DFT results

r2SCAN gives Co2VSe3 (P6_3/mmc, hexagonal) a density of 6.60 g/cm³, an energy above competing phases of 77 meV/atom, a cohesive energy of 4.12 eV/atom and a states at Fermi level of 0.39 per eV per atom.
r2SCAN gives Li3CaGa2 (C2/m, monoclinic) a density of 2.87 g/cm³, an energy above competing phases of 27 meV/atom, a cohesive energy of 2.40 eV/atom and a states at Fermi level of 0.33 per eV per atom.
r2SCAN predicts that Co3In2Sn2 (Immm, orthorhombic) has a density of 9.07 g/cm³, an energy above competing phases of 125 meV/atom, a cohesive energy of 3.52 eV/atom and a states at Fermi level of 0.39 per eV per atom.
r²SCAN+rVV10 gives CdGaAlSe4 (I-4, tetragonal) a density of 4.89 g/cm³, an energy above competing phases of 1 meV/atom and a cohesive energy of 3.55 eV/atom.
r2SCAN predicts that Na3PdIn3O8 (R-3m, rhombohedral) has a density of 5.59 g/cm³, an energy above competing phases of -2 meV/atom and a cohesive energy of 4.11 eV/atom.
r2SCAN gives Ba6Y2In4O15 (P2/c) a density of 6.02 g/cm³, an energy above competing phases of 29 meV/atom and a cohesive energy of 5.35 eV/atom.
r²SCAN+U gives CoMnV4O12 (C2) a density of 3.43 g/cm³ and an energy above competing phases of -2 meV/atom.
r2SCAN predicts that CeCu2Si2 (I4/mmm, tetragonal) has a density of 6.55 g/cm³, an energy above competing phases of -73 meV/atom, a cohesive energy of 4.83 eV/atom and a states at Fermi level of 0.42 per eV per atom.
PBEsol predicts that Fe4Ni (C2/m, monoclinic) has a density of 9.08 g/cm³, an energy above competing phases of 94 meV/atom and a states at Fermi level of 1.01 per eV per atom.
r²SCAN+U gives FeVSbO6 (P4_2nm, tetragonal) a density of 5.63 g/cm³ and an energy above competing phases of -3 meV/atom.
r2SCAN predicts that Nd2Cu2Hg (Cmmm, orthorhombic) has a density of 9.05 g/cm³, an energy above competing phases of 6 meV/atom and a states at Fermi level of 0.80 per eV per atom.
r²SCAN+rVV10 predicts that Sc2GeTe4 (C2/m) has a density of 5.42 g/cm³, an energy above competing phases of 52 meV/atom and a cohesive energy of 4.21 eV/atom.
r2SCAN predicts that Co8GeSi2 (Immm, orthorhombic) has a density of 7.96 g/cm³, an energy above competing phases of 92 meV/atom, a cohesive energy of 4.74 eV/atom and a states at Fermi level of 0.58 per eV per atom.
r2SCAN gives Rb7O3F (Cmcm, orthorhombic) a density of 3.73 g/cm³, an energy above competing phases of 36 meV/atom and a cohesive energy of 2.68 eV/atom.
r2SCAN gives Bi3Ru3O11 (Pn-3) a density of 9.10 g/cm³, an energy above competing phases of -7 meV/atom, a cohesive energy of 4.59 eV/atom and a states at Fermi level of 0.21 per eV per atom. In experiments on it, the density is 8.8 g/cm³ (Bi3GaSb2O11 type, directly measured, not X-ray density).
r2SCAN predicts that Mg2Co5B4 (Fmmm) has a density of 5.74 g/cm³, an energy above competing phases of 33 meV/atom, a cohesive energy of 4.90 eV/atom and a states at Fermi level of 0.23 per eV per atom.